Simulation summary

Compound; System; Method; Remark; QTAIM charge of the reacting Ru atom at the transition state [e]; QTAIM charge of the reacting C atom at the transition state [e]; QTAIM charge of the reacting H atom at the transition state [e]
clean Ru(0001); "reaction Ta(NtBu)(NMe2)3 → C10H26N4Ta* + H* (by C-H scission; Ta(NtBu)(NMe2)3 = (tert-butylimido)tris(dimethylamido)tantalum) at a full inhibitor layer of (dimethylamino)trimethylsilane (bound by SiMe3(NMe2) → SiC5H14N* + ½ H2; 1.9 per nm²), 1.57 nm² periodic slab model"; r2SCAN+rVV10; "an unconfirmed saddle; the inhibitors move aside, over an unknown barrier"; 0.05; 0.26; -0.08